Computed values

Compound; Symmetry; Case; Method; Remark; Result
corundum (Al2O3); -; Pt-on-Al substitution (Pt_Al), dopant-favourable growth limit, (Δμ_Pt, Δμ_Al) = (0, -6.62) eV with respect to the elements; r²SCAN with HSE06 band edges; "an unsure finite-size correction; not checked against measurements"; E_f(q = -3, EF = E_VBM) 20.03 eV
α-cristobalite SiO2(101) with 4.9 single silanols per nm², after replacing 0.6 OH per nm² by F; -; 1.63 nm² cell; HSE06//r²SCAN+rVV10; -; change in the vacuum level from the unmodified surface, with potentials aligned deep in the slab 0.07 eV
the gas-phase dissociative ionization e⁻ + SnMeI3 → SnMeI2⁺ + I + 2 e⁻; -; -; ωB97M-V//ωB97X-D3(BJ); not checked against measurements; thermodynamic energy threshold E_thr at 0 K 9.76 eV
reaction Ti(N(CH3)2)2* → Ti(CH3NCH2)(N(CH3)2)* + H* on Al-terminated Al3Ti(110); -; -; rev-vdW-DF2; the barrier may be too low, as DFT didn't follow the whole path; "breaking C-H bond distance at the TS 1.57 angstrom; ν‡ (magnitude of the imaginary frequency, fixed slab) 974 cm-1; Bader charge on the adsorbate in the transition state (net) -0.85 e; E_ZPE(TS) − E_ZPE(IS) -0.13 eV"
CuAl2; I4/mcm; (310) surface, outer planes as cut: Al/Al/Cu2/Al at depths of 0.0/0.1/0.4/0.6 Å, axes: 6.0 × 6.0 × 4.9 Å; r²SCAN+rVV10//rev-vdW-DF2; not checked against measurements; WF 4.54 eV
Si0.5Ge0.5(100)-(2×1), with one H on each dimer atom; -; etch step (*Si)2(*SiH)Ge(OH) + H2O(g) + H2O(g) → (*Si)(*SiH)Ge(OH)2 + *SiH + H2O(g) (H2O breaking the Ge-Si back bond, with a second H2O as the proton's relay), at the Ge that starts bonded to O at 1.81, Si at 2.40, Si at 2.41 and Si at 2.46 Å, whose 2.41 Å bond breaks, 1.22 nm² cell; r²SCAN+rVV10; one random arrangement of the alloy; "Δμ⊥ per cell (initial surface → TS, outward positive) 0.22 e Å; Hirshfeld (stockholder) charge of the reacting silicon atom in the activated complex -0.06 e; Hirshfeld (stockholder) charge of the reacting germanium atom in the activated complex 0.28 e; outward surface dipole change per cell from before to after the step, with any gas-phase product removed 0.01 e Å"
4H-SiC; P63mc; B on C's site, 4H polytype, quasi-cubic (k) C site, neutral, 1 unpaired electron, 1e20 defects/cm³, 300 K, relaxation-time approximation; r²SCAN + T-matrix and Boltzmann transport; "this method missed its lab check; leaves out scattering by the defect's spin or reorientation; rough, as its electronic state depends on the k-points; the force constants are rough"; "vibrational frequency below which modes carry 50% of the phonon heat flux 3.3 THz; phonon mean free path ℓ at which the normalised accumulated κ is 50% 1000 nm"
Me2AlCl on silicon(100)-(2×1) with one F atom on each dimer atom; -; undissociated, 0.85 molecules/nm²; RPBE-D3//r²SCAN+rVV10; "not checked against measurements; at best metastable, as a reacted form is lower in r2SCAN+rVV10"; adsorption energy referenced to ½ [Me2AlCl]2 0.04 eV
Ru(0001) with adsorbed NH3; -; -; detailed balance with unit sticking on rev-vdW-DF2; this method missed its lab check on binding energies; "log10(k_des/s⁻¹) at 200 °C 3.7; log10(k_des/s⁻¹) at 300 °C 5.6; log10(k_des/s⁻¹) at 400 °C 7.0"
indium gallium zinc oxide; R3m; substitutional potassium impurity at the zinc site; hybrid DFT (HSE06); -; "nearest-neighbour K–O distance, charge state +1 2.33 angstrom; K dopant offset from the lattice site at q = +1 1.05 angstrom; nearest-neighbour K–O distance, charge state 0 2.29 angstrom; K dopant offset from the lattice site at q = 0 0.11 angstrom; nearest-neighbour K–O distance, charge state -1 2.29 angstrom; K dopant offset from the lattice site at q = -1 0.09 angstrom"
aqueous cleavage of the Si-O bond of Si(CH2SiH3)(OH)2-OSiH3 (a cluster model of a low-k film or a silane's monolayer) by HF; -; associative attack at 1 molar etchant, with 3 more water molecules included explicitly; r²SCAN-D4/SMD//B3LYP-D4; this method missed its lab check; "activation free energy at 25 °C (largest rise from the reactants or any earlier minimum) 52.2 kJ mol⁻¹; log10 of the per-bond transition state theory rate in s⁻¹ at 25 °C in 1 M etchant 3.7"
reaction [Al(N(CH3)2)3]2(g) + Ti(N(CH3)2)2Cl2(g) → TiAl(s) + Al(N(CH3)2)Cl2(g) + 1/2 HN(CH3)2(g) + 13/2 CH3NCH2(g) + 3 H2(g); -; -; ωB97M-V with measured sublimation enthalpies and rev-vdW-DF2's formation energy of the solid; this method missed its lab check; 298 K reaction enthalpy 10.56 eV
[Co(NH3)4(H2O)2]2+ cation in aqueous media; -; octahedral structure, 2S + 1 = 4; ωB97M-V/SMD//B3LYP-D4 with no outer waters; -; "IAO net charge q(Co) 1.38 e; avg. IAO charge per bound NH3 0.12 e; average intrinsic atomic orbital (IAO) charge per coordinated water molecule 0.07 e; highest IAO charge on any H atom 0.428 e; integrated spin density on Co 2.77"
Al(C2H5)Cp adsorbed on Al/Co-terminated CoAl(110); -; -; rev-vdW-DF2; this method missed its lab check; formation energy referenced to solid Al and gas-phase CH4 and H2 4.28 eV
TiO2 (anatase, 16 f.u.) with Ga on 1 of the Ti sites and Cl on 1 of the O sites; -; lowest-energy config. found, stress σ = 0, s.g. P1; r²SCAN+rVV10; not checked against measurements; "effective coordination number (ECoN) of Ga 4.3; greatest distance of any Ga atom from its ideal site 0.43 angstrom; greatest distance of any O atom from its ideal site 0.38 angstrom; greatest distance of any Cl atom from its ideal site 0.60 angstrom"
hydroxylated bixbyite Y2O3(111) surface with 3.1 bridging OH groups per nm²; -; "surface O atom (bonded to H and 3 Y; level with the surface's top heavy atom; one of 3 alike)"; r²SCAN on r²SCAN+rVV10 geometries; -; "ground-state q_Bader(O) -1.41 e; Bader charge of O with the core hole (hole charge included) -0.84 e"